Calculated properties

Zr-doped o-HfO₂ (Pca2₁) at 25% of the cation sites, with the dopants layered in successive adjacent cation planes perpendicular to a, stress-free, Hf24Zr8O64 cell, single domain, axis 1 the long one and 3 along the polarization as counted from fluorite; r2SCAN+rVV10 (remark: not checked against measurements); e33 piezoelectric coefficient -1.46 C/m²; e31 piezoelectric coefficient -1.58 C/m²; e32 piezoelectric coefficient -1.56 C/m²; e15 piezoelectric coefficient -0.24 C/m²; e24 piezoelectric coefficient 0.66 C/m²
polar Pca2₁ phase of HfO₂ with 6.25 cat.% Bi and compensating vacancies on 1.56% of O sites, stress-free, one quasi-random Hf30Bi2O63 cell, single domain, axis 1 the long one and 3 along the polarization as counted from fluorite; r²SCAN (remark: not checked against measurements); e33 piezoelectric coefficient -1.24 C/m²; e31 piezoelectric coefficient -2.03 C/m²; e32 piezoelectric coefficient -1.54 C/m²; e15 piezoelectric coefficient -0.38 C/m²; e24 piezoelectric coefficient 0.56 C/m²
polar Pca2₁ phase of ZrO₂ with 3.12 cat.% Ca and compensating vacancies on 1.56% of O sites, (111) film at +2% biaxial strain, one quasi-random Zr31CaO63 cell, single domain, axis 1 the long one and 3 along the polarization as counted from fluorite; r2SCAN+rVV10 (remark: not checked against measurements); e33 piezoelectric coefficient -1.26 C/m²; e31 piezoelectric coefficient -1.80 C/m²; e32 piezoelectric coefficient -2.01 C/m²; e15 piezoelectric coefficient -0.28 C/m²; e24 piezoelectric coefficient 0.80 C/m²
polar Pca2₁ phase of ZrO₂ with 3.12 cat.% Sr and compensating vacancies on 1.56% of O sites, (001) film at +1% biaxial strain, one quasi-random Zr31SrO63 cell, single domain, axis 1 the long one and 3 along the polarization as counted from fluorite; PBEsol (remark: not checked against measurements); e33 piezoelectric coefficient -1.77 C/m²; e31 piezoelectric coefficient -1.95 C/m²; e32 piezoelectric coefficient -1.94 C/m²; e15 piezoelectric coefficient -0.38 C/m²; e24 piezoelectric coefficient 0.63 C/m²